Calculated properties

Q: What does HSE06 ΔSCF give for a Si atom (bonded to 3 Si at 2.35 to 2.42 Å; 2.1 Å from the defect's centre; 8.8 Å into the Si from the interface) at a Si vacancy (charge -2; 8.6 Å into the Si from the interface) in a stack of SiO2/Si(110) (remark: atoms' shifts narrowly missed their lab check; one small model of the interface; the frozen core made Si's shifts 12% too large in test molecules)?
A: The Si 2p binding energy shift with respect to the same atom without the defect is -0.97 eV.

Q: What does optB88-vdW on rev-vdW-DF2 geometries give for an ordered monolayer of the phosphonic acid C12H27O3P (R-PO(OH)2 → RPO3* + H2, R = dodecyl) on clean Ag(111) (remark: this kind of calculation missed its lab check)?
A: The grafting density σ with minimum energy per molecule (σ = 3.47, 3.97 or 4.63) is 3.47 molecules/nm².

Q: What does r2SCAN ΔSCF on r2SCAN+rVV10 geometries give for a surface C atom (bonded to H and 3 Si; level with the adsorbate-free surface's top heavy atom) beside reacted HF (split into F (on Si) and H (on C)) on adsorbate-free 4H-SiC(11-20) surface (adsorbed at a surface density of 0.93 × 10¹⁴ per cm²) (remark: other products may be lower)?
A: The binding energy Eb of the carbon 1s level with respect to the vacuum level of the surface without adsorbates (calibrated to one measured line) is 288.59 eV, the binding energy offset of the carbon 1s photoemission peak from the substrate's own peak is 0.78 eV, the initial-state contribution to the C 1s core-level shift relative to the substrate peak is 0.36 eV and the ΔBE_final(C 1s) vs. substrate peak is 0.42 eV.

Q: What does PBEsol give for randomly distributed substitutional Ta on Al sites in tetragonal Al2 Cu1 (space group I4/mcm, #140) (6.2 defects per 100 lattice sites, i.e. 9% of the Al sublattice)?
A: The volumetric mass density is 5.58 g/cc and the relative volume difference from the pristine crystal with the same number of sites (uncertain by 0.5 percentage points or more) is 0.1 %.

Q: What does PBEsol give for the band of the symmetric Si-H stretch of SiH3 bonded to Ge (one mode per cell) at the reacting site after the step Si2H6(g) → SiH3* + SiH3* (at two bonded surface atoms (bare Si and bare Ge)) on otherwise H-covered Si(110) (1.3 nm² cell) (remark: not checked against measurements; the product may have lower forms; rough, from few k-points)?
A: The in-plane IR intensity per cell (x + y) is 4.1 km/mol.

Q: What does TASK give for a Si vacancy near the interface of SiO2 on the polar faces of 4H-SiC (model 3) (distance 5.8 Å into the 4H-SiC layer from interface 1, 4H-SiC Si-face (0001) / SiO2, site with 4 bonds to C) (remark: one site in one model; the defect moves or rebonds away from this site; the same calculation in HSE06 missed its lab check)?
A: The 0/-1 CTL referenced to the 4H-SiC VBM is 1.10 eV.

Q: What does RPBE//rev-vdW-DF2 give for SiHCl2 adsorbed on Si-terminated TaSi2(10-12) precovered with 7.9 Br per nm² (1.53 nm² cell) (remark: the same calculation in rev-vdW-DF2 missed its lab check on clean surfaces; the surface itself rearranges; the layer rearranges into a higher form than its reference, and a lower one may exist; an adsorbed state may be short-lived; the layer has a lower arrangement that the search missed; may include a further rebuilding of the surface)?
A: The shift in adsorption energy vs. the clean surface (positive if weaker) is 1.80 eV.

Task: estimate the rev-vdW-DF2 result for the reaction H2* → 2 H* on Mo(110) precovered with 1.7 PhMe per nm² (1.75 nm² cell) (remark: not checked against measurements; the search may have missed a lower arrangement of the layer).
Answer: reaction energy with each species adsorbed separately -1.11 eV

Task: estimate the DD-PBE0 on r2SCAN geometries result for an excess La atom in non-crystalline La2Si2O7 (EF − E_VBM = Eg/2) (remark: not checked against measurements; a learned potential made the glass).
Answer: ground-state charge state 3 e

Task: estimate the harmonic transition-state theory on rev-vdW-DF2 result for the reaction Ru(CO)4* → Ru(CO)3* + CO* on Ru/Si-terminated CsCl-type RuSi(110) precovered with 14.4 Si per nm² (0.97 nm² cell) (remark: this method missed its lab check on clean surfaces' barriers; an adsorbed state may be short-lived; may be too fast, as any rise to the separated fragments isn't counted).
Answer: base-10 logarithm of the forward reaction rate constant in s⁻¹ at 200 °C 8.4, base-10 logarithm of the forward reaction rate constant in s⁻¹ at 300 °C 9.0 and base-10 logarithm of the forward reaction rate constant in s⁻¹ at 400 °C 9.5

Q: What does DD-PBE0 on HSE06 geometries give for a Co_Al center in corundum (Al2O3) (charge +1, spin 1/2, about C3 symmetry, nucleus: Al with 6 O at 1.83 to 2.01 Å, 2.64 Å from the atom with the most spin) (remark: the isotropic part lacks core polarization)?
A: The isotropic component of the aluminum-27 hyperfine interaction is 7.58 MHz and the b(²⁷Al) = (A∥ − A_iso)/2 is 1.58 MHz.

Q: What does r2SCAN-D4/SMD//B3LYP-D4 give for the aqueous oxidation of the Si-H bond of Si(SiH3)2F-H (a cluster model of silicon) by ClO⁻ (3 further explicit waters, etchant at 1 mol/L, multistep oxidation) (remark: this method missed its lab check; the change with temperature is unreliable; only the oxidant's O transfer was searched, and its Cl transfer may be much faster)?
A: The per-bond log10 TST rate (rate in s⁻¹) for 1 M etchant at T = 80 °C is 5.9.

Q: What does r²SCAN give for an O vacancy with added S near the interface of amorphous HfO2 on amorphous In2O3 (2.0 Å into the amorphous HfO2 from interface 1) (remark: one site in one model; a metastable level in HSE06; includes a wider rearrangement of the stack; the same calculation in HSE06 missed its lab check)?
A: The thermodynamic transition level ε(+6/+4) relative to the valence band maximum of amorphous In2O3 is 1.12 eV.

Q: What does LAK on r2SCAN geometries give for an O atom (bonded to 2 Ga and 1 Zn; 3.07 Å from the defect) at interstitial H (charge -1; as a hydroxyl; nearest metals Zn at 2.5 Å, Ga at 2.5 Å, Ga at 2.6 Å, Zn at 2.9 Å and Ga at 3.1 Å) in amorphous In-Ga-Zn oxide (In:Ga:Zn = 1:2:1) (remark: such values missed their lab check; a learned potential made the glass; it may ionize in a larger cell; metals trap two of the electrons, and in HSE06 such forms are almost never as stable as charge +1; includes a lasting rearrangement of the glass)?
A: The ¹⁷O quadrupole coupling constant (C_Q) is 6.19 MHz.

Q: What does dielectric-dependent r2SCAN hybrid on r2SCAN geometries give for substitutional Be on the Ga site at a perfect screw dislocation in cubic As1 Ga1 (space group F-43m, #216) (Burgers vector 1/2⟨110⟩, line along ⟨110⟩, core structure: glide set, reconstructed with a double period, one defect per 16.0 Å of line) (remark: the same calculation in r2SCAN missed its lab check in Si)?
A: The dislocation binding energy of the defect with charge -1, positive if attractive is 0.14 eV.

Task: estimate the r²SCAN result for a Zn atom (bonded to 4 O; 3.67 Å from the defect) at an O vacancy (charge +2; the missing O was bonded to 4 Zn; nearest metals Zn at 2.0 Å, Zn at 2.4 Å, Zn at 2.8 Å, Zn at 2.8 Å and Zn at 3.1 Å) in amorphous oxide of In and Zn in the atomic ratio 1:2 (remark: such values missed their lab check; a learned potential made the glass; includes a lasting rearrangement of the glass).
Answer: QCC C_Q for Zn-67 21.2 MHz and quadrupolar asymmetry 0.40

Task: estimate the ωB97M-V/SMD//B3LYP-D4 result for the second transition state in the aqueous cleavage of the Si-O bond of Si(OH)3-OB(OH)2 (a cluster model of borosilicate glass) by H3PO4 with H3O⁺ (3 further explicit waters, etchant at 1 mol/L, its parts already together, associative path; at this point: H transfer).
Answer: Wiberg index of the scissile Si–O bond to the leaving group 0.45, IAO charge on the central Si atom 1.88 e and partial charge on the leaving oxygen from intrinsic atomic orbital analysis -0.78 e

Q: What does RPBE on r2SCAN geometries give for vacancy-assisted niobium migration in hexagonal Al1 C1 Ti2 (space group P63/mmc, #194) (replacing aluminum, with an aluminum-site vacancy as its partner) (remark: the same calculation in r2SCAN missed its lab check; an upper bound; diffusion in real samples may be far faster)?
A: The activation energy for diffusion including the vacancy formation energy relative to bulk aluminum is 3.33 eV.

Q: What does r²SCAN give for a Zn atom (bonded to 4 O; 2.62 Å from the defect) at interstitial H (charge +1; as a hydroxyl; nearest metals Zn at 2.4 Å, Zn at 2.5 Å, Zn at 2.5 Å, Zn at 2.6 Å and Zn at 2.6 Å) in amorphous oxide of Ga and Zn in the atomic ratio 1:5 (remark: not checked against measurements; a learned potential made the glass; without the cell's charged background, about 0.2 eV higher per unit of positive charge; with the core hole its sign may differ)?
A: The initial-state chemical shift of the Zn 1s binding energy from its mean in the defect-free film is -0.18 eV and the defect-induced initial-state shift in the Zn 1s binding energy of the same atom is 0.23 eV.

Q: What does HSE06 on r2SCAN geometries give for Mg-substituted AlAs (F-43m, Al-site dopant fraction 6.25%, dopant concentration 1.4×10²¹ cm⁻³) (non-SOC calculation, ordered array of neutral impurities, host at its undoped r2SCAN lattice constants) (remark: not checked against measurements)?
A: The change in VBM energy due to doping, with the host atom cores as reference is 0.115 eV, the Bloch character retained by the valence band edge is 94 %, the Mg character of the VBM is 1.1 %, the conduction-band shift ΔEc relative to the undoped crystal, aligned at the host cores is 0.073 eV, the unfolded weight at the conduction band edge Ec is 99 % and the fraction of the conduction band edge state on magnesium is 1.2 %.

Q: What does HSE06 on r2SCAN geometries give for an O atom (bonded to 2 In and 1 Ga at 1.84 to 2.20 Å) in amorphous In-Ga-Zn oxide (In:Ga:Zn = 2:3:1) (defect-free, quenched sample 4) (remark: such values missed their lab check; a learned potential made the glass)?
A: The ¹⁷O quadrupole coupling constant (C_Q) is 4.47 MHz.

Task: estimate the PBEsol ΔSCF on HSE06 geometries result for an In atom (bonded to 4 O at 2.17 to 2.31 Å and 1 Zn at 2.65 Å; 1.9 Å from the defect's centre; 1.4 Å into the amorphous In3GaZn2O8 from the interface) at an O vacancy (charge 0; 0.4 Å into the amorphous HfO2 from the interface) in a stack of amorphous HfO2/amorphous In3GaZn2O8 heterostructure (remark: atoms' shifts narrowly missed their lab check; one small model of the interface).
Answer: In 3d BE shift (reference: mean peak position inside the amorphous In3GaZn2O8, defect absent) -0.58 eV, initial-state contribution to the In 3d core-level shift relative to the mean line position inside defect-free amorphous In3GaZn2O8 -0.19 eV and core-hole screening part of the indium 3d XPS peak shift from the mean position inside the defect-free amorphous In3GaZn2O8 layer -0.39 eV

Task: estimate the HSE06 result for a nearest-neighbor Al_Ga–Cd_Ga pair in hexagonal GaN (charge 0, spin 1/2, about Cs symmetry, nucleus: Al with 4 N at 1.85 to 1.91 Å, part of the defect, 3.38 Å from the atom with the most spin) (remark: the isotropic part lacks core polarization).
Answer: ²⁷Al principal hyperfine constant Aii (smallest in magnitude) -1.71 MHz, intermediate-magnitude principal component of A(²⁷Al) -2.13 MHz and ²⁷Al principal hyperfine constant Aii (largest in magnitude) -2.83 MHz

Task: estimate the r2SCAN on HSE06 geometries result for an Ag_Al center in 2H-AlN (charge 0, spin 1, about C1 symmetry, nucleus: N with 3 Al at 1.88 Å and 1 Ag at 2.17 Å, 3.42 Å from the atom with the most spin).
Answer: ¹⁴N quadrupole coupling constant e²qQ/h 3.50 MHz and N↑ − N↓ in the atom's Voronoi cell 0.401 electrons